Calculated properties

* NbVO5 [P21/m]: PET-OMAD-S+D3(BJ) (machine-learned potential) bulk modulus K 59 GPa
* Lu3Au5 [P-62m]: DFT-PBEsol bulk modulus K 113 GPa
* Zr2Ag2In3Sn [Fmmm]: PET-OMat-S (machine-learned potential) bulk modulus K 84 GPa
* V4W5 [I4/mmm]: DFT-PBEsol bulk modulus K 267 GPa
* Cr3Pt2Au3 [Cmmm]: DFT-PBEsol (remark: not the ground state; doubtful: it relaxed to a cell whose proportions differ from the given one's by over 8%) bulk modulus K 158 GPa
* Co8Si [I4/mmm]: SevenNet-0 (machine-learned potential) bulk modulus K 211 GPa
* Mg3Ag4Al [I4/mmm]: PET-OMAD-S (machine-learned potential) bulk modulus K 76 GPa
* Na5HCl4 [R-3m]: DFT-PBEsol bulk modulus K 24 GPa
* MnPdNiGa [I-4m2]: PET-OMat-S (machine-learned potential) bulk modulus K 136 GPa
* LiLuSTe [P3m1]: DFT-PBEsol bulk modulus K 43 GPa
* VMo3Ge8 [Immm]: PET-OMAD-S (machine-learned potential) bulk modulus K 162 GPa
* FrCuO [Cmcm]: PET-MAD-S 1.6 (machine-learned potential) bulk modulus K 20 GPa